Calculated properties

1. Fe8CoGa (space group P4/m): r2SCAN meta-GGA net moment 2.27 μB per atom
2. CaSiZn (space group No. 194): DFT (PBE) net moment 0.00 μB per atom
3. NaLi2Sb (space group Fm-3m): HSE06 hybrid DFT net moment 0.00 μB per atom
4. H<sub>3</sub>Mn<sub>7</sub>Ti<sub>6</sub> (space group No. 155): r2SCAN meta-GGA (remark: the magnetic order is undecided) net moment 0.00 μB per atom
5. CFe<sub>2</sub>GaY (space group No. 63): r2SCAN meta-GGA net moment 0.00 μB per atom
6. LiN<sub>2</sub>Ta (space group No. 164): r2SCAN meta-GGA net moment 0.00 μB per atom
7. AlCdN<sub>3</sub>Si (space group No. 9): HSEsol net moment 0.00 μB per atom
8. CaCl<sub>3</sub>K (space group No. 161): r2SCAN meta-GGA net moment 0.00 μB per atom